LaCo4B (No. 191) by r2SCAN -> product of resistivity and electron mean free path along the least favourable axis 20.6 ×10⁻¹⁶ Ω m², degree of transport spin polarisation 37 %
LaMg8Ni4 (No. 139) by r2SCAN -> product of resistivity and electron mean free path along the least favourable axis 21.3 ×10⁻¹⁶ Ω m²
CoPdSb6 (No. 12) by r2SCAN+rVV10 -> product of resistivity and electron mean free path along the least favourable axis 34.5 ×10⁻¹⁶ Ω m², degree of transport spin polarisation 31 %
Nb2VGe2 (P4/mbm) by r2SCAN -> product of resistivity and electron mean free path along the least favourable axis 24.4 ×10⁻¹⁶ Ω m², degree of transport spin polarisation 51 %
LaRhPd2Al4 (R-3m) by r2SCAN -> product of resistivity and electron mean free path along the least favourable axis 25.3 ×10⁻¹⁶ Ω m²
CaMgGa6 (No. 25) by r2SCAN -> product of resistivity and electron mean free path along the least favourable axis 27.5 ×10⁻¹⁶ Ω m²
Mg4PtSn (No. 15) by r2SCAN -> product of resistivity and electron mean free path along the least favourable axis 28.3 ×10⁻¹⁶ Ω m²
SnNb3Se6 (No. 182) by r2SCAN -> product of resistivity and electron mean free path along the least favourable axis 331 ×10⁻¹⁶ Ω m²
Ca2Pd3As (R-3m) by r2SCAN -> product of resistivity and electron mean free path along the least favourable axis 19.8 ×10⁻¹⁶ Ω m²
Pd8BiAs2 (No. 2) by r2SCAN -> product of resistivity and electron mean free path along the least favourable axis 27.3 ×10⁻¹⁶ Ω m²
LaPd4ZnAl2 (No. 166) by r2SCAN -> product of resistivity and electron mean free path along the least favourable axis 19.8 ×10⁻¹⁶ Ω m²
Ni7InP2 (No. 139) by r2SCAN -> product of resistivity and electron mean free path along the least favourable axis 15.2 ×10⁻¹⁶ Ω m²